Computed values

Calculations on tetragonal Ce1 Cr1 H1 N2 (P4/mmm) with r²SCAN yield an enthalpy of formation of -1.1 eV atom⁻¹.
With r2SCAN+U+rVV10, we obtain for monoclinic manganese zirconium fluoride (MnZrF6) (C2/m) an enthalpy of formation of -3.6 eV atom⁻¹.
With r²SCAN, we obtain for monoclinic As2 Cu3 K1 O10 (C2/m) a ⟨V_Bader⟩(K) of 20.4 Å^3, a ⟨V_Bader⟩(Cu) of 8.6 Å^3, a ⟨V_Bader⟩(As) of 8.2 Å^3 and a ⟨V_Bader⟩(O) of 14.7 Å^3.
Calculations on tetragonal intermetallic Ta2Ru3Al (P4/mmm) with r²SCAN yield an enthalpy of formation of -0.6 eV atom⁻¹.
Calculations on orthorhombic intermetallic Fe13Co3 (Amm2) with r²SCAN yield a DOS at the Fermi level of 0.45 per eV per atom.
Calculations on Ni8Pt2Zn (C2/m) with r²SCAN yield an enthalpy of formation of -0.1 eV atom⁻¹.
Calculations on Li2C2O2N8·4H2O (P-1) with r2SCAN+rVV10 yield a hydrogen 1s occupation number per atom of 0.4 and a barycentre of the filled part of the H 1s band referenced to the valence band edge E_v of -7.08 eV.
Calculations on monoclinic intermetallic Y2Zr3Rh4 (P21/c) with r²SCAN yield a ρλ along the worst axis of 35.4 ×10⁻¹⁶ Ω m².
Calculations on orthorhombic Br3 I1 Ta1 (Immm) with r2SCAN+rVV10 yield a mean atoms-in-molecules (AIM) charge on Ta of 1.88 e, a mean atoms-in-molecules (AIM) charge on I of -0.41 e and a mean atoms-in-molecules (AIM) charge on Br of -0.49 e.
With r²SCAN, we obtain for orthorhombic intermetallic Ho5Ni2In4 (Pbam) a ρλ along the worst axis of 49.5 ×10⁻¹⁶ Ω m².
Calculations on cubic intermetallic Er3Ni6Al2 (Im-3m) with r²SCAN yield an erbium 5d occupation number per atom of 2.3, a DOS-weighted average of E − E_F over occupied Er 5d states of -2.50 eV, a nickel 3d occupation number per atom of 8.9, a DOS-weighted average of E − E_F over occupied Ni 3d states of -2.07 eV, an aluminum 3p occupation number per atom of 2.4 and a DOS-weighted average of E − E_F over occupied Al 3p states of -3.27 eV.
Calculations on tetragonal scandium titanium zinc nitride (ScTi2ZnN) (P4/mmm) with r²SCAN yield a scandium 3d occupation number per atom of 2.0, a DOS-weighted average of E − E_F over occupied Sc 3d states of -2.10 eV, a titanium 3d occupation number per atom of 2.9, a DOS-weighted average of E − E_F over occupied Ti 3d states of -1.82 eV, a zinc 3d occupation number per atom of 9.9 and a DOS-weighted average of E − E_F over occupied Zn 3d states of -7.01 eV.
With r²SCAN, we obtain for V3Cr3Si2 (R32) a ρλ along the worst axis of 17.5 ×10⁻¹⁶ Ω m².
Calculations on rhombohedral ordered Rb0.5Na0.5AlBr4 (R-3) with r2SCAN+rVV10 yield an EFG V_zz (Rb) of -0.55 ×10²¹ V/m², a quadrupole asymmetry parameter for rubidium of 0.00, a magnitude of the Rb quadrupole coupling constant of 1.77 MHz, a maximum rubidium nuclear quadrupole resonance (NQR) frequency of 0.885 MHz, an EFG V_zz (Na) of -0.082 ×10²¹ V/m² and a quadrupole asymmetry parameter for sodium of 0.00.
With r2SCAN+rVV10, we obtain for orthorhombic La4 S1 Se2 Sn1 (Imma) a ħω_p (intraband, unscreened) of 3.01 eV, a minimum Drude plasma frequency over polarization directions of 2.83 eV, a lowest-energy plasmon of 11.56 eV, a total solar absorptance of an opaque surface of 61 %, a light transmittance τ_v of a 10 nm layer of 50 % and an energy width ΔE of the hyperbolic window of 0.00 eV.
With HSE06, we obtain for trigonal cesium sodium scandium fluoride (Cs3Na2ScF9) (P-3m1) a largest sphere-integrated F moment magnitude of 0.34 μ_B.
Calculations on rhombohedral intermetallic Zr2FeZn3 (R-3m) with r²SCAN yield a magnetic moment of 0.1 Bohr magnetons per atom.
Calculations on orthorhombic S1 Se2 Y2 (Cmcm) with r2SCAN shifted to the HSE06 gap yield a refractive index n along [100] at λ = 589 nm of 2.99, a b-axis refractive index at 589 nm of 2.87 and an index of refraction for c-polarized light (589 nm) of 2.85.
With r2SCAN+rVV10, we obtain for BaAu2SnSe4 (C2221) an electron effective mass m* of 0.49 m_0.
With r²SCAN, we obtain for Y3In11 (Immm) an energy width ΔE of the hyperbolic window of 0.00 eV and a mean imaginary dielectric constant ε₂ due to interband transitions at wavelengths of 800 to 2500 nm of 64.
Calculations on rhombohedral radium strontium vanadium oxide (Ra2SrV2O8) (R3m) with r²SCAN yield a splitting of the top two valence bands of 0.00 eV.
Calculations on monoclinic palladium ruthenium fluoride (Pd2RuF8) (C2/m) with r²SCAN yield a palladium 4d occupation number per atom of 8.3, a barycentre of the filled part of the Pd 4d band referenced to the valence band edge E_v of -2.51 eV, a ruthenium 4d occupation number per atom of 5.6, a barycentre of the filled part of the Ru 4d band referenced to the valence band edge E_v of -4.05 eV, a fluorine 2p occupation number per atom of 5.6 and a barycentre of the filled part of the F 2p band referenced to the valence band edge E_v of -4.98 eV.
Calculations on tetragonal potassium strontium vanadium oxide (K2SrV4O12) (P4/nbm) with r²SCAN yield a convex hull distance ΔE_hull of 0.0 meV per atom, an E_coh of 5.65 eV atom⁻¹ and a mass density of 2.94 g/cm3.
Calculations on orthorhombic Br2 Cl1 Mn1 Na1 (Cmcm) with r2SCAN+U+rVV10 yield an enthalpy of formation of -1.6 eV atom⁻¹.
Calculations on orthorhombic thallium scandium fluoride (TlSc2F7) (Cmmm) with r2SCAN shifted to the HSE06 gap yield a refractive index n along [100] at λ = 589 nm of 1.66, a b-axis refractive index at 589 nm of 1.65 and an index of refraction for c-polarized light (589 nm) of 1.64.
Calculations on monoclinic F1 S2 Tl1 Zr1 (P21/m) with r²SCAN yield a ⟨V_Bader⟩(Tl) of 29.8 Å^3, a ⟨V_Bader⟩(Zr) of 12.0 Å^3, a ⟨V_Bader⟩(S) of 29.8 Å^3 and a ⟨V_Bader⟩(F) of 16.8 Å^3.
Calculations on monoclinic intermetallic ScHf3Pt4 (Pm) with r²SCAN yield an EFG V_zz (Sc) of 2.21 ×10²¹ V/m², a quadrupole asymmetry parameter for scandium of 0.90, a magnitude of the Sc quadrupole coupling constant of 11.8 MHz and a maximum scandium nuclear quadrupole resonance (NQR) frequency of 2.30 MHz.
With r2SCAN+U+rVV10, we obtain for TlAgMnCl4 (P21/m) a cell volume per atom of 26 Å3/atom.
With r²SCAN, we obtain for orthorhombic intermetallic FeNi2 (Cmcm) a plasma frequency of 6.40 eV, an RMS Fermi velocity of 5.48 ×10⁵ m/s, an electrical resistivity times electron MFP of 9.24 ×10⁻¹⁶ Ω m², a smallest principal plasma frequency of 6.30 eV, a highest plasma frequency ω_p in any direction of 6.55 eV and a ρλ product along the best axis of 8.07 ×10⁻¹⁶ Ω m².
With r2SCAN+rVV10, we obtain for orthorhombic gadolinium neptunium selenide (GdNpSe4) (Imm2) a gadolinium 5d occupation number per atom of 1.9, a gadolinium 4f occupation number per atom of 7.1, a DOS-weighted average of E − E_F over occupied Gd 4f states of -5.03 eV, a neptunium 6d occupation number per atom of 2.2, a neptunium 5f occupation number per atom of 4.0 and a DOS-weighted average of E − E_F over occupied Np 5f states of -0.83 eV.
Calculations on LiAlP2S6 (C2/c) with r2SCAN+rVV10 yield a ratio of bulk to shear moduli (K/G) of 1.46, a longitudinal acoustic velocity of 4.65 km s⁻¹, a v_t of 2.78 km s⁻¹, an average speed of sound of 3.08 km s⁻¹, a T_Debye of 335 K and a lower limit of lattice thermal conductivity of 0.76 W m-1 K-1.
Calculations on hexagonal intermetallic Y6MnGa2 (P-62m) with r²SCAN yield a plasma frequency of 2.48 eV, an RMS Fermi velocity of 3.09 ×10⁵ m/s, an electrical resistivity times electron MFP of 27.2 ×10⁻¹⁶ Ω m², a smallest principal plasma frequency of 1.17 eV, a highest plasma frequency ω_p in any direction of 3.97 eV and a ρλ product along the best axis of 11.4 ×10⁻¹⁶ Ω m².